Relaxed structures from a DFT study of these cases:
- W on Ga's site with added H near the interface of amorphous Al2O3 on amorphous InGa3Zn2O8
- W on Ga's site near the interface of amorphous Al2O3 on amorphous InGa3Zn2O8

They can include metastable forms and reference structures, such as a clean host or a free molecule. Learned potentials proposed many of the starting structures, and made any amorphous part.

A periodic cell (Al52Ga29HIn10O158WZn20, charge +4), relaxed in r2SCAN:
271
Lattice="11 0 0 0 11 0 0 0 25.3497" pbc="T T T"
Ga 8.374 3.947 0.2
In 2.453 3.922 0.261
O 7.791 9.338 0.282
O 0.286 10.016 0.274
Zn 7.166 0.208 0.54
Zn 3.57 0.875 0.492
O 5.882 7.108 0.838
Ga 5.488 5.112 0.866
Ga 9.577 9.188 0.932
Ga 3.185 7.302 1.028
O 5.751 3.104 1.147
O 3.655 5.493 1.079
O 8.913 5.547 1.122
In 10.914 6.261 1.278
O 1.41 7.836 1.279
O 3.375 10.189 1.43
O 2.967 2.391 1.598
O 8.912 2.892 1.615
Zn 10.879 3.02 1.583
O 0.327 1.131 1.676
Zn 1.529 9.946 1.823
O 8.918 10.626 2.102
O 6.049 0.281 2.296
O 0.609 4.571 2.447
O 9.834 7.898 2.47
Ga 6.028 2.146 2.622
O 5.939 5.393 2.733
Ga 5.659 7.238 2.716
O 3.945 7.91 2.684
Zn 8.356 6.421 2.807
Ga 4.34 10.363 2.925
Ga 10.24 0.513 3.032
Zn 8.744 3.663 3.328
Ga 2.85 2.082 3.363
O 7.195 7.91 3.357
In 7.417 9.913 3.437
O 0.425 10.001 3.486
O 4.631 2.611 3.848
O 3.06 0.335 3.899
Zn 4.711 4.672 3.94
Ga 10.938 8.211 3.928
O 7.183 2.45 4.016
O 1.089 6.803 3.998
O 9.896 1.978 4.18
Ga 1.181 4.858 4.155
O 8.71 5.253 4.314
Zn 2.967 7.149 4.274
O 5.402 9.947 4.389
O 1.755 2.828 4.567
O 3.031 5.13 4.729
Zn 1.63 10.65 4.949
O 8.67 10.737 4.878
Ga 8.306 1.548 5.219
O 4.762 7.307 5.221
H 5.903 0.233 5.291
Ga 5.497 2.552 5.542
O 2.598 8.963 5.512
Zn 0.146 2.394 5.677
O 5.828 4.366 5.666
Ga 4.474 9.021 5.706
O 10.742 8.383 5.818
O 6.351 0.859 5.94
O 0.476 4.482 5.854
O 0.265 0.318 6.16
In 7.788 5.003 6.171
O 8.361 2.882 6.509
In 2.509 3.887 6.549
Zn 4.813 5.989 6.534
In 9.613 9.946 6.629
O 4.069 2.361 6.735
Ga 1.384 8.308 6.8
O 7.401 9.138 6.823
Zn 10.836 5.877 7.025
O 4.867 10.111 7.147
O 9.077 5.826 7.496
O 1.504 6.659 7.491
O 1.171 2.491 7.571
O 8.307 0.397 7.656
W 6.611 10.451 7.69
Zn 1.342 0.494 7.758
O 3.736 5.021 7.838
O 6.261 6.059 7.801
O 1.586 9.554 8.136
Ga 4.354 1.776 8.447
In 8.046 2.349 8.532
O 4.085 8.058 8.637
O 6.095 1.179 8.686
O 9.705 9.4 8.691
O 3.154 0.466 8.901
Ga 5.372 4.666 8.97
Zn 2.836 6.452 8.974
Ga 3.213 9.559 9.025
Ga 0.391 2.861 9.198
O 7.083 4.01 9.238
Zn 8.655 5.277 9.318
In 6.03 7.535 9.287
O 6.485 9.732 9.39
O 9.675 3.325 9.531
O 0.21 0.915 9.637
O 4.408 3.124 9.685
O 1.616 4.049 9.904
Ga 9.544 7.986 9.907
O 10.286 6.332 10.042
Ga 9.724 10.792 9.98
O 7.884 7.162 10.078
O 4.834 5.993 10.179
O 8.366 1.009 10.423
Zn 1.852 0.355 10.456
Zn 6.497 0.426 10.629
O 2.12 6.866 10.776
Ga 3.064 3.412 10.894
O 2.808 9.733 10.943
O 9.906 9.385 11.181
In 0.635 5.418 11.279
O 2.479 1.78 11.585
In 9.221 2.615 11.698
Ga 4.376 6.315 11.945
Zn 7.823 6.314 11.919
O 5.343 0.959 12.02
Ga 2.144 8.285 11.964
O 0.031 3.525 12.115
O 8.265 4.479 12.154
O 3.482 4.644 12.185
O 6.04 7.091 12.303
Zn 3.705 0.162 12.517
O 10.309 0.992 12.791
Ga 1.065 1.498 12.856
O 3.508 7.586 13.024
Ga 9.869 9.053 13.006
O 8.489 7.816 13.083
O 0.666 8.343 13.11
Ga 6.201 1.819 13.417
O 0.573 5.67 13.354
O 2.037 10.935 13.405
O 8.049 2.054 13.546
O 6.018 3.639 13.604
Ga 6.726 8.291 13.59
Al 7.843 4.071 13.835
O 6.559 10.09 13.776
Zn 4.139 4.035 13.851
Al 0.172 4.056 13.933
O 1.39 2.747 14.068
Al 0.715 7.06 14.376
O 9.72 10.028 14.538
Ga 9.438 0.924 14.617
O 9.518 3.955 14.606
O 7.494 5.6 14.768
Al 3.77 7.518 14.893
O 4.23 5.698 14.982
O 5.496 1.36 15.104
O 5.782 7.614 15.098
O 3.435 9.322 15.112
Al 2.046 10.432 15.124
O 2.131 6.803 15.309
Al 6.471 10.85 15.343
O 10.344 7.283 15.406
O 3.316 3.418 15.551
Al 5.889 5.782 15.632
Al 8.768 6.498 15.741
Al 1.496 2.489 15.845
O 0.843 4.297 15.822
O 8.05 0.405 15.917
O 10.559 1.893 15.898
Al 2.558 5.12 15.864
O 2.314 0.922 16.011
O 0.743 9.612 16.033
O 8.273 8.219 16.099
Al 9.978 8.988 16.059
Al 4.816 2.683 16.199
Al 9.815 3.55 16.407
O 5.854 4.112 16.469
O 5.777 9.799 16.541
Al 6.623 8.209 16.757
Al 4.113 9.367 16.77
O 9.029 5.177 16.929
O 8.136 2.866 16.973
O 4.089 7.638 16.991
O 6.73 6.36 17.183
Al 7.366 4.42 17.375
Al 8.021 1.21 17.499
O 2.635 5.292 17.606
O 4.362 1.913 17.667
O 2.956 10.188 17.677
O 1.614 2.563 17.752
Al 1.215 9.608 17.769
Al 2.738 1.008 17.914
Al 2.929 6.965 18.145
O 10.246 9.116 18.068
O 10.389 3.471 18.214
O 6.595 0.611 18.346
O 1.461 7.941 18.253
Al 1.291 4.322 18.377
O 9.428 0.811 18.487
Al 10.988 1.797 18.529
O 6.929 8.53 18.477
O 0.972 0.21 18.557
O 0.214 5.699 18.689
Al 7.336 6.835 18.944
Al 9.541 5.047 19.006
Al 10.836 7.419 18.991
O 7.592 4.76 19.101
O 9.081 6.857 19.092
Al 5.18 1.536 19.213
Al 9.522 10.238 19.332
Al 6.452 10.053 19.381
O 3.445 0.923 19.68
O 4.806 9.332 19.651
O 3.571 6.79 19.756
O 6.008 2.895 20.122
O 2.031 4.211 20.056
O 6.06 6.44 20.109
O 0.553 1.903 20.233
O 8.034 10.063 20.231
Al 1.077 0.142 20.442
Al 6.21 4.691 20.5
O 5.76 0.431 20.631
Al 4.986 7.819 20.641
O 2.184 9.713 20.591
O 0.239 7.491 20.72
O 10.529 10.307 20.74
Al 3.853 10.449 20.665
O 9.795 4.738 20.781
Al 3.049 5.489 20.801
Al 1.419 3.016 21.232
Al 6.609 1.781 21.442
O 4.484 4.638 21.423
Al 1.808 8.134 21.545
Al 0.172 5.804 21.562
O 6.314 8.561 21.659
O 8.302 2.227 21.933
O 1.927 6.257 21.9
O 3.683 8.155 21.914
Al 7.708 9.51 21.881
O 7.24 4.815 22.014
Al 8.832 3.983 22.073
O 1.086 0.402 22.233
O 2.813 2.426 22.199
O 0.591 4.017 22.372
O 3.98 10.886 22.496
Al 4.228 3.375 22.632
Al 10.719 10.178 22.554
O 9.207 9.034 22.713
O 5.709 2.422 22.827
O 7.186 0.007 22.877
Al 2.556 0.829 22.977
O 10.241 6.057 23.05
O 0.895 8.846 23.055
Al 6.674 5.73 23.421
Al 8.484 1.258 23.451
Al 4.24 7.871 23.529
Al 5.453 10.701 23.479
O 5.126 6.402 23.649
Al 9.416 7.479 23.571
O 10.031 0.49 23.834
O 9.248 3.833 23.864
Al 10.983 4.34 23.965
O 7.728 7.06 23.963
O 5.425 9.083 24.201
O 4.123 3.46 24.402
O 2.097 0.739 24.635
Al 5.82 2.573 24.702
O 2.888 7.998 24.672
O 6.686 4.517 24.797
Al 1.077 8.476 24.805
O 5.282 0.788 24.898
O 7.594 1.876 24.852
O 0.471 2.817 25.011
Al 6.692 8.109 24.981
Al 0.382 0.916 25.136
O 0.981 5.329 25.062
O 10.29 7.82 25.086

A periodic cell (Al52Ga29HIn10O158WZn20, charge +3, net moment 1 μB), relaxed in r2SCAN:
271
Lattice="11 0 0 0 11 0 0 0 25.3497" pbc="T T T"
Ga 8.391 3.913 0.157
In 2.474 3.9 0.274
O 7.807 9.339 0.253
O 0.293 9.98 0.261
Zn 3.568 0.875 0.536
Zn 7.245 0.227 0.624
O 5.938 7.075 0.849
Ga 5.53 5.095 0.915
Ga 9.578 9.16 0.934
O 3.691 5.456 1.04
Ga 3.18 7.248 1.022
O 8.927 5.504 1.085
O 5.777 3.115 1.174
In 10.925 6.226 1.275
O 1.411 7.805 1.256
O 8.992 2.821 1.502
O 3.408 10.195 1.504
Zn 10.964 2.971 1.565
O 0.34 1.076 1.651
O 2.988 2.397 1.657
Zn 1.554 9.914 1.807
O 8.9 10.598 2.105
O 6.085 0.363 2.356
O 0.652 4.54 2.426
O 9.859 7.872 2.444
Ga 6.068 2.22 2.693
Zn 8.345 6.409 2.738
Ga 5.666 7.258 2.732
O 3.923 7.789 2.668
O 5.971 5.402 2.786
Ga 10.252 0.472 3.029
Ga 4.379 10.497 2.974
Zn 8.908 3.583 3.211
O 7.237 7.904 3.328
Ga 2.886 2.174 3.446
In 7.403 9.919 3.527
O 0.458 9.971 3.468
O 4.691 2.672 3.945
Ga 10.971 8.178 3.9
O 3.115 0.43 3.978
O 7.294 2.554 4.012
O 1.115 6.769 3.951
O 9.942 1.97 4.111
Zn 4.81 4.736 4.1
Ga 1.184 4.838 4.164
O 8.918 5.207 4.158
Zn 2.997 7.112 4.297
O 5.409 9.812 4.304
O 1.709 2.886 4.595
O 3.057 5.112 4.779
O 8.776 10.748 4.837
Zn 1.663 10.655 4.925
Ga 8.322 1.533 5.2
O 4.79 7.25 5.256
O 2.639 8.932 5.427
Zn 0.049 2.468 5.738
Ga 5.521 2.51 5.659
Ga 4.532 8.999 5.684
O 6.001 4.359 5.792
O 10.77 8.341 5.793
O 0.46 4.587 5.889
In 8.083 4.734 5.96
O 0.294 0.321 6.124
O 6.603 1.07 6.13
O 8.843 2.8 6.498
In 2.499 4.006 6.608
In 9.662 9.95 6.619
Zn 5.119 6.031 6.652
Ga 1.427 8.341 6.744
O 7.497 9.294 6.739
O 4.05 2.455 6.795
Zn 10.795 6.033 7.007
O 4.75 10.042 7.203
O 8.967 5.931 7.359
O 1.538 6.692 7.472
O 1.156 2.558 7.554
H 7.297 6.854 7.617
W 6.642 10.57 7.584
Zn 1.348 0.56 7.717
O 6.353 6.887 7.845
O 3.873 5.13 7.878
O 8.558 0.372 7.973
O 1.737 9.617 8.014
Ga 4.358 1.798 8.476
In 8.024 2.374 8.492
O 9.874 9.267 8.61
O 6.103 1.246 8.707
O 6.999 4.172 8.714
Ga 3.474 9.702 8.682
O 3.134 0.535 8.929
Zn 2.822 6.573 8.951
Ga 5.262 4.567 9.103
O 4.062 8.078 9.068
Ga 0.309 2.868 9.169
Zn 8.697 5.328 9.233
O 6.457 9.82 9.426
O 0.106 0.936 9.541
O 9.599 3.441 9.483
Ga 9.506 10.833 9.694
O 4.353 3.08 9.788
In 6.021 7.746 9.788
O 1.573 4.026 9.882
O 10.467 6.384 9.88
Ga 9.601 7.991 9.912
O 7.995 7.055 10.119
O 5.012 5.884 10.296
Zn 1.676 0.204 10.356
O 8.291 1.119 10.479
Zn 6.446 0.392 10.628
Ga 2.937 3.321 10.939
O 2.281 6.796 10.88
O 2.749 9.797 11.027
O 9.743 9.489 11.099
In 0.632 5.415 11.253
O 2.323 1.683 11.524
In 9.166 2.598 11.724
Ga 4.095 6.342 11.829
O 5.267 0.97 12.012
Zn 7.747 6.329 11.975
Ga 2.12 8.357 11.973
O 10.947 3.562 12.082
O 8.146 4.471 12.137
O 5.922 7.383 12.082
O 3.356 4.598 12.189
Zn 3.607 0.11 12.371
O 10.254 1.017 12.848
Ga 1.029 1.417 12.888
Ga 9.779 9.119 12.924
O 0.563 8.321 13.014
O 3.438 7.592 13.068
O 8.406 7.856 13.085
O 0.565 5.66 13.33
Ga 6.132 1.779 13.418
Ga 6.634 8.388 13.522
O 1.99 10.908 13.453
O 7.983 2.063 13.586
O 5.951 3.612 13.616
Al 7.778 4.035 13.83
Zn 4.098 4.052 13.835
O 6.542 10.177 13.792
Al 0.128 4.047 13.891
O 1.345 2.738 14.039
Al 0.679 7.072 14.321
O 9.687 10.023 14.51
Ga 9.402 0.927 14.629
O 9.479 3.96 14.582
O 7.448 5.595 14.735
Al 3.728 7.521 14.903
O 4.186 5.705 14.988
O 5.757 7.624 15.044
O 5.471 1.373 15.146
O 3.411 9.319 15.138
Al 2.033 10.437 15.153
O 2.074 6.815 15.301
O 10.313 7.28 15.361
Al 6.448 10.88 15.381
O 3.269 3.426 15.546
Al 5.853 5.789 15.614
Al 8.738 6.497 15.695
Al 1.465 2.496 15.828
O 0.795 4.292 15.81
Al 2.504 5.129 15.848
O 8.044 0.392 15.947
O 10.534 1.899 15.906
O 2.29 0.935 16.027
Al 9.953 8.981 16.015
O 0.709 9.616 16.035
O 8.261 8.213 16.098
Al 4.776 2.701 16.2
Al 9.805 3.564 16.387
O 5.824 4.124 16.465
O 5.756 9.789 16.544
Al 6.612 8.207 16.739
Al 4.094 9.359 16.786
O 9.002 5.187 16.898
O 8.117 2.871 16.963
O 4.071 7.627 16.985
O 6.7 6.367 17.161
Al 7.347 4.425 17.354
Al 8.008 1.222 17.511
O 2.602 5.293 17.591
O 4.334 1.934 17.678
O 2.927 10.189 17.675
O 1.585 2.57 17.753
Al 1.181 9.605 17.772
Al 2.712 1.014 17.915
Al 2.908 6.958 18.141
O 10.235 9.113 18.084
O 10.361 3.478 18.211
O 6.575 0.61 18.341
O 1.446 7.939 18.253
Al 1.272 4.322 18.377
O 9.411 0.822 18.503
Al 10.97 1.805 18.529
O 6.913 8.524 18.468
O 0.951 0.212 18.561
O 0.196 5.698 18.69
Al 7.317 6.829 18.93
Al 9.523 5.042 19.005
Al 10.815 7.419 18.991
O 7.576 4.756 19.082
O 9.061 6.848 19.094
Al 5.162 1.533 19.211
Al 9.515 10.242 19.337
Al 6.439 10.044 19.375
O 4.788 9.322 19.637
O 3.426 0.916 19.683
O 3.56 6.777 19.748
O 2.032 4.203 20.045
O 6.005 2.878 20.126
O 6.043 6.423 20.096
O 0.544 1.901 20.236
O 8.022 10.063 20.226
Al 1.073 0.141 20.447
Al 6.202 4.676 20.497
O 5.737 0.415 20.621
Al 4.977 7.808 20.631
O 2.178 9.709 20.594
O 0.227 7.485 20.719
O 10.522 10.31 20.746
Al 3.853 10.444 20.67
O 9.787 4.721 20.774
Al 3.046 5.478 20.799
Al 1.431 3.006 21.224
Al 6.6 1.751 21.446
O 4.476 4.617 21.421
Al 1.803 8.126 21.541
Al 0.167 5.793 21.558
O 6.313 8.543 21.631
O 8.296 2.203 21.921
O 1.922 6.253 21.89
O 3.681 8.147 21.907
Al 7.699 9.496 21.875
O 7.236 4.799 22.008
Al 8.826 3.959 22.06
O 1.089 0.392 22.242
O 2.815 2.407 22.197
O 0.608 4.018 22.354
O 3.989 10.873 22.507
Al 4.231 3.353 22.637
Al 10.715 10.163 22.556
O 9.201 9.018 22.701
O 5.71 2.398 22.831
O 7.172 10.995 22.863
Al 2.563 0.812 22.989
O 10.234 6.04 23.041
O 0.894 8.83 23.049
Al 8.479 1.236 23.445
Al 6.668 5.711 23.421
Al 4.242 7.855 23.523
Al 5.452 10.696 23.518
O 5.118 6.38 23.622
Al 9.41 7.461 23.565
O 10.027 0.467 23.83
O 9.272 3.791 23.831
Al 0.006 4.302 23.955
O 7.722 7.046 23.951
O 5.431 9.06 24.198
O 4.123 3.41 24.406
O 2.119 0.695 24.65
Al 5.817 2.553 24.72
O 2.894 7.978 24.669
O 7.586 1.855 24.84
O 6.692 4.495 24.788
Al 1.076 8.443 24.798
O 5.277 0.777 24.931
O 0.517 2.78 24.978
Al 6.705 8.1 24.987
Al 0.393 0.874 25.13
O 0.993 5.3 25.051
O 10.288 7.793 25.075

A periodic cell (Al52Ga29HIn10O158WZn20, charge +3, net moment 1 μB), relaxed in r2SCAN:
271
Lattice="11 0 0 0 11 0 0 0 25.3497" pbc="T T T"
Ga 8.373 3.903 0.214
In 2.462 3.923 0.312
O 7.801 9.346 0.297
O 0.268 9.993 0.288
Zn 3.566 0.854 0.513
Zn 7.133 0.196 0.568
Ga 5.521 5.15 0.927
O 5.873 7.121 0.931
Ga 3.218 7.299 1.03
Ga 9.566 9.154 0.976
O 3.67 5.484 1.1
O 8.926 5.5 1.126
O 5.758 3.094 1.182
In 10.923 6.236 1.276
O 1.42 7.808 1.263
O 3.344 10.188 1.453
O 2.962 2.362 1.62
O 8.944 2.845 1.613
Zn 10.892 2.993 1.592
O 0.344 1.104 1.688
Zn 1.516 9.876 1.832
O 8.927 10.555 2.204
O 6.029 0.234 2.294
O 0.685 4.539 2.395
O 9.861 7.845 2.467
Ga 5.992 2.079 2.637
O 3.918 7.918 2.679
O 5.942 5.381 2.788
Zn 8.342 6.365 2.801
Ga 5.629 7.23 2.929
Ga 10.276 0.475 3.038
Ga 4.303 10.236 2.965
Zn 8.713 3.572 3.337
Ga 2.812 2.013 3.378
O 7.259 7.876 3.357
In 7.368 9.901 3.517
O 0.445 9.952 3.512
O 4.597 2.561 3.859
Zn 4.691 4.598 3.928
Ga 10.929 8.165 3.949
O 3.088 0.291 3.962
O 7.191 2.372 3.992
O 1.078 6.757 3.974
Ga 1.198 4.818 4.129
O 9.853 1.867 4.211
O 8.715 5.179 4.305
Zn 2.949 7.165 4.289
O 5.399 9.739 4.319
O 1.703 2.805 4.544
O 3.027 5.095 4.744
O 4.857 7.155 5.046
Zn 1.698 10.503 4.982
O 8.53 10.64 5.08
Ga 8.241 1.501 5.271
O 2.721 8.819 5.525
Ga 5.413 2.468 5.562
Zn 0.077 2.408 5.683
O 5.849 4.248 5.662
O 0.455 4.496 5.825
O 10.791 8.365 5.846
Ga 4.758 8.846 5.825
O 0.336 0.307 6.135
O 6.404 1.008 6.099
In 7.804 4.934 6.166
Zn 4.817 5.861 6.412
H 4.096 0.201 6.481
O 8.548 2.846 6.541
In 2.453 3.903 6.567
O 3.963 2.298 6.75
In 9.736 9.988 6.669
Ga 1.483 8.297 6.829
O 6.455 8.921 6.896
Zn 10.815 5.926 6.952
O 4.473 10.439 6.953
O 9.068 5.846 7.477
O 1.468 6.652 7.537
W 6.516 10.707 7.529
O 1.105 2.522 7.568
O 6.268 6.004 7.686
O 8.33 0.308 7.75
Zn 1.374 0.555 7.753
O 3.738 5.028 7.803
O 1.628 9.621 8.107
O 4.043 8.13 8.314
Ga 4.353 1.897 8.516
In 8.045 2.374 8.557
O 6.098 1.34 8.733
O 9.721 9.371 8.682
Zn 2.893 6.515 8.941
In 6.077 7.727 8.879
Ga 3.32 9.672 8.906
O 3.145 0.58 8.955
Ga 5.395 4.78 8.977
Ga 0.366 2.861 9.217
O 7.089 4.07 9.262
Zn 8.628 5.31 9.294
O 6.128 9.92 9.268
O 0.191 0.918 9.639
O 9.663 3.344 9.563
O 4.411 3.257 9.722
O 1.592 4.058 9.903
Ga 9.475 8.015 9.932
Ga 9.677 10.813 9.937
O 7.769 7.302 10.001
O 4.838 6.218 10.063
O 10.122 6.337 10.193
O 8.341 1.019 10.447
Zn 1.825 0.32 10.456
Zn 6.439 0.396 10.577
O 2.047 6.903 10.703
Ga 3.035 3.447 10.908
O 2.865 9.737 10.884
O 9.886 9.427 11.168
In 0.612 5.436 11.261
O 2.465 1.795 11.565
In 9.211 2.621 11.704
Zn 7.843 6.326 11.811
Ga 4.457 6.363 11.873
Ga 2.165 8.295 11.903
O 5.353 0.974 12.03
O 0.03 3.531 12.118
O 3.534 4.707 12.143
O 8.271 4.493 12.157
O 6.099 6.963 12.426
Zn 3.708 0.172 12.469
O 10.315 1.005 12.809
Ga 1.07 1.517 12.845
O 3.541 7.606 12.962
O 8.531 7.807 13.045
Ga 9.886 9.071 12.986
O 0.69 8.361 13.077
O 0.596 5.677 13.341
Ga 6.212 1.835 13.412
O 2.047 10.947 13.384
O 8.059 2.073 13.565
O 6.029 3.652 13.622
Ga 6.78 8.257 13.603
Zn 4.16 4.089 13.823
Al 7.851 4.099 13.835
O 6.594 10.057 13.782
Al 0.182 4.07 13.926
O 1.402 2.761 14.062
Al 0.734 7.079 14.345
O 9.733 10.028 14.532
Ga 9.45 0.932 14.614
O 9.532 3.983 14.614
O 7.512 5.607 14.798
Al 3.792 7.527 14.839
O 4.244 5.715 14.985
O 5.518 1.359 15.102
O 5.796 7.624 15.116
O 3.451 9.324 15.095
Al 2.062 10.441 15.102
O 2.153 6.821 15.276
Al 6.489 10.845 15.331
O 10.369 7.288 15.394
O 3.335 3.434 15.532
Al 5.901 5.796 15.642
Al 8.799 6.495 15.743
Al 1.518 2.504 15.836
O 0.864 4.31 15.822
O 8.066 0.405 15.919
O 10.571 1.904 15.9
Al 2.575 5.139 15.855
O 2.33 0.93 15.997
Al 9.995 8.991 16.048
O 0.762 9.62 16.023
O 8.292 8.213 16.1
Al 4.833 2.692 16.182
Al 9.828 3.556 16.408
O 5.862 4.122 16.476
O 5.792 9.808 16.543
Al 6.637 8.214 16.762
Al 4.128 9.365 16.753
O 9.047 5.185 16.946
O 8.148 2.875 16.98
O 4.107 7.647 17.008
O 6.737 6.365 17.202
Al 7.374 4.431 17.381
Al 8.034 1.215 17.497
O 2.645 5.305 17.6
O 4.381 1.925 17.657
O 1.633 2.567 17.746
O 2.975 10.195 17.663
Al 1.234 9.614 17.758
Al 2.758 1.014 17.904
O 10.258 9.12 18.062
O 10.41 3.474 18.213
Al 2.946 6.974 18.152
O 1.475 7.95 18.253
O 6.611 0.62 18.353
Al 1.302 4.329 18.37
O 9.442 0.811 18.486
Al 0.005 1.797 18.521
O 6.946 8.54 18.483
O 0.99 0.21 18.554
O 0.223 5.707 18.681
Al 9.551 5.054 19.004
Al 7.345 6.84 18.952
Al 10.849 7.425 18.991
O 7.6 4.767 19.109
O 9.091 6.865 19.101
Al 5.195 1.55 19.21
Al 9.527 10.236 19.332
Al 6.462 10.062 19.385
O 3.463 0.93 19.669
O 4.819 9.335 19.664
O 3.574 6.79 19.768
O 6.014 2.905 20.134
O 2.036 4.213 20.055
O 6.068 6.448 20.12
O 0.566 1.898 20.229
O 8.04 10.066 20.242
Al 1.084 0.137 20.443
Al 6.218 4.7 20.52
O 5.766 0.442 20.633
O 2.203 9.717 20.598
O 0.254 7.494 20.72
Al 4.992 7.824 20.656
O 10.538 10.299 20.739
Al 3.87 10.465 20.667
O 9.803 4.734 20.774
Al 3.049 5.49 20.813
Al 1.423 3.015 21.23
O 4.483 4.64 21.439
Al 6.609 1.79 21.461
Al 0.164 5.809 21.574
Al 1.817 8.134 21.555
O 6.314 8.566 21.679
O 8.302 2.237 21.945
O 1.921 6.25 21.912
O 3.689 8.143 21.928
Al 7.709 9.515 21.895
O 7.248 4.829 22.037
Al 8.846 4 22.088
O 1.089 0.399 22.233
O 2.814 2.421 22.2
O 0.581 4.005 22.372
O 3.99 10.886 22.5
Al 10.72 10.173 22.56
Al 4.223 3.377 22.652
O 9.207 9.027 22.718
O 5.711 2.434 22.844
O 7.184 0.013 22.884
Al 2.559 0.822 22.985
O 10.189 6.049 23.03
O 0.899 8.843 23.061
Al 8.486 1.267 23.467
Al 6.674 5.726 23.458
Al 4.252 7.866 23.543
Al 5.457 10.692 23.497
Al 9.393 7.472 23.59
O 5.121 6.389 23.676
O 10.033 0.484 23.835
O 9.257 3.801 23.876
Al -0.001 4.272 23.984
O 7.711 7.064 24.012
O 5.431 9.075 24.228
O 4.106 3.437 24.419
O 2.1 0.699 24.638
Al 5.805 2.578 24.733
O 2.894 7.991 24.673
O 6.684 4.513 24.83
Al 1.075 8.456 24.811
O 5.275 0.785 24.906
O 7.586 1.873 24.869
O 0.484 2.777 25.017
O 0.983 5.302 25.044
Al 0.389 0.882 25.148
O 10.288 7.8 25.092
Al 6.68 8.103 25.057
